Simulation summary

r2SCAN meta-GGA run on oxygen vacancy (V_O) with adjacent lanthanum-for-hafnium substitution (2 La for 2 Hf) near the interface of amorphous SiO2 with amorphous HfO2, 1.2 Å into the amorphous HfO2 from interface 1 (remark: one site in one model; a nearby site is lower; a lower state of another sort isn't counted; the same calculation in HSE06 missed its lab check) finished: thermodynamic transition level ε(0/-1) relative to the valence band maximum of amorphous HfO2 = 2.93 eV